| formula | space group | case | functional | remark | mean NN distance [Å] | geometric slab thickness excluding atomic radii [Å] | shortest interatomic contact [Å] |
|---|---|---|---|---|---|---|---|
| BaMgY2O5 | Immm | (100) surface, 7.5 Å film | DFT-HSE06 | - | 2.179 | 6.169 | 1.919 |
| In2HfCl2Br4 | No. 12 | (001)-oriented surface, 11.9 Å film | DFT-HSE06 | - | 2.706 | 9.970 | 2.389 |
| Mn3Co2 | No. 15 | (001)-oriented surface, 11.7 Å film | DFT-PBEsol | doubtful | 2.326 | 10.92 | 2.196 |
| TaMn | No. 221 | (110)-oriented surface, 10.7 Å film | DFT-r2SCAN | - | 2.580 | 8.602 | 2.503 |